compound & method & result \\
\hline
P4/mmm CoPt(101) on Cmcm SrSn(010) & r2SCAN+rVV10 & work per unit area to separate the interface into two free surfaces 1.82 J/m^2; smallest cross-interface atomic separation 2.79 Å; Φ(CoPt) − Φ(SrSn) 3.22 eV \\
Be (10-11)/hexagonal Co (0001) & r2SCAN+rVV10 & work per unit area to separate the interface into two free surfaces 4.44 J/m^2; smallest cross-interface atomic separation 2.13 Å; Φ(Be) − Φ(Co) 0.10 eV \\